Calculated properties

| crystal | symmetry | case | theory | angle between the c axis and the displacement of the defect B atom [degrees] |
|---|---|---|---|---|
| wurtzite GaN | P63mc | B on Ga's site next to interstitial N, charge 0, Cs symmetry, local vibrational mode: the 3rd highest of 10 | r²SCAN | 21 |